Simulation summary

Compound	Space group	System	Functional	Remark	Result
an extra Au atom in amorphous Ru50Zr50	-	relaxed from the largest voids, mean over sites	PBEsol on r²SCAN geometries	not checked against measurements; a learned potential made the glass	solution energy (against bulk Au) -0.43 eV; solution energy at the easiest hop's saddle (against bulk Au) 0.59 eV
zinc monosulfide	F-43m	N_S at the S core of the 30° Shockley partial dislocation, Burgers vector 1/6⟨112⟩, line along ⟨110⟩, glide plane (111), core structure: glide set, unreconstructed, one defect per 15.2 Å of line	r²SCAN	not checked against measurements	transition level above the bulk valence band (0/-1, in the bulk) 0.12 eV
the product complex of the gas-phase protolysis Nb((CH3)3CN)(N(CH3)2)3 + H2O2 → Nb((CH3)3CN)(N(CH3)2)2(OOH) + HN(CH3)2	-	singlet	ωB97M-V//ωB97X-D3(BJ)	not checked against measurements	enthalpy at 298 K relative to the separated reactants -127.2 kJ/mol
monoclinic HfO2(001) film on an amorphous SiO2 substrate	-	Si atom (bonded to 1 H at 1.46 Å and 3 O at 1.60 to 1.66 Å; bonded to the added H; 1.4 Å into the amorphous SiO2 from the interface) at interstitial H (charge -1; 1.5 Å into the amorphous SiO2 from the interface) in a stack	HSE06 ΔSCF	atoms' shifts narrowly missed their lab check; one small model of the interface; atoms move off their sites; the frozen core made Si's shifts 12% too large in test molecules	core-level Si 2p binding-energy shift (relative to the mean line inside the amorphous SiO2 without the defect) -2.06 eV